DFT results

With r²SCAN, we obtain for HfZrCo (Ima2) a Curie Weiss temperature of -56 K. Calculations on NiRhNbO6 (P42nm) with r²SCAN yield a Curie Weiss temperature of 1.1 K.